Simulation summary

compound & system & theory & remark & distance between the boron solute and its closest ruthenium neighbor [Å] & distance between the boron solute and its closest aluminum neighbor [Å] & QTAIM charge of the B solute [e] & B solute Voronoi volume [Å³] \\
\hline
B in an interstitial site at the commensurate RuAl(110)/low-quartz SiO$_2$(0001) interface with O termination on the SiO$_2$ side & most stable site, solute coverage 1 atom per 1.26 nm², 10:6 coincidence cell, 0° rotation, SiO$_2$ strained 1.1% and -1% & DFT-r2SCAN & an idealized interface, with no sites tried inside the SiO2; the partner has distorted; a lower, rearranged form isn't counted; may not be fully relaxed; the host has moments that may be an artifact; the interface was relaxed in a higher electronic state & 1.91 & 2.54 & -0.28 & 15.2 \\